DFT results

With DFT (r2SCAN), we obtain for rhombohedral NaHfAsSe (R3m) an energy separation between the two highest valence bands of 0.00 eV.